First-principles data

crystal & space group & system & theory & remark & result \\
\hline
α-tungstia & P4/ncc, #130 & molybdenum atom occupying a tungsten lattice site, 1 out of 8 & PET-MAD-S 1.6 (machine-learned potential) & doubtful: the cells may differ in a second way, such as a distortion that only some of them made, so their differences needn't come from the stated change & substitutional energy 0.92 eV \\
tetragonal InSc$_2$AlN$_4$ & P$\bar{4}$m2, #115 & neutral aluminum vacancy, 32 atoms per supercell & r²SCAN & - & net spin magnetization integrated over the cell 0.999 Bohr magnetons; largest on-site spin moment 0.171 Bohr magnetons \\